Crystal  Space group  Method  Result
SrAlF5  I4/m  DFT-r2SCAN  density ρ 3.90 g/cc; energy relative to the most stable decomposition products 10 meV per atom; atomization energy per atom 5.44 eV atom⁻¹
CaZnI  P-3m1  r²SCAN+rVV10  width of the transparency window above the lowest plasmon 0.00 eV; width of the photon-energy range with indefinite permittivity 1.05 eV; metric chroma (C*) 30; lightness index L* 73; color coordinate a* -6; b* 29
Au1 K2  Fd-3m  DFT-PBE  magnetic moment per atom 0.00 μB/atom
LuAg2In  Fm-3m  DFT-r2SCAN  resistivity ρ at 300 K 18.1 micro-ohm cm
NiAs-type TiSe  -  DFT-r2SCAN  width of the photon-energy range with indefinite permittivity 0.00 eV; metric chroma (C*) 9; lightness index L* 70; color coordinate a* 2; b* 9; smallest principal plasma frequency ħω_p 2.04 eV
Ac1 S1 Te3  P4/nmm  DFT (LDA)  magnetic moment per atom 0.00 μB/atom
Al2 P4 Si1 Zn1  Pc  HSE06 with spin-orbit coupling  calculated band gap E_g 2.13 eV
Ag1 Cl6 Rb2 Sb1  I4/m  DFT-HSE06  calculated band gap E_g 2.52 eV